DFT results

Calculations on the GeSb2Te4(10-11) surface in R-3m, #166 (11.0 Å slab) with PBEsol yield a mean distance to the nearest neighbour of 2.850 Å, a distance between the film's outermost nuclei of 11.20 Å and a shortest distance between two atoms of 2.690 Å.
With PET-MAD-S 1.6 (machine-learned potential), we obtain for a neutral Se-site vacancy (next to 6 Sb) in GeSb2Se4 in R3m, #160 (28-site supercell, all Δμ = 0 relative to the elemental phases) (remark: doubtful: it includes the strain energy of another functional's geometry) a formation energy of 1.67 eV.
Calculations on the ordered MgSn0.5Si0.5N2(100) surface in I-4, #82 (7.1 Å slab) with WC yield a calculated band gap of 0.00 eV.
Calculations on the (010) surface of Au3In2Sb in C2/m (5.2 Å film) with PBE yield a calculated band gap of 0.00 eV.
Calculations on the ordered PbS0.5Se0.5(11-20) surface in R-3m, #166 (8.5 Å slab) with PBE yield an electron affinity of 3.40 eV.
With PBE, we obtain for a neutral As-site vacancy in c-BAs (54-site supercell, μ_B at the B-rich limit) a formation energy of 5.30 eV.
With mBJ, we obtain for Fe substituting for Cd in CdCr2Se4 in I41/amd (1 in 4) a net spin moment of the cell of 28 μB and a largest spin moment on one atom of 3.494 μB.
Calculations on Cd2ZnS2Se in Imm2, #44 with GLLB-SC yield a calculated band gap of 2.28 eV.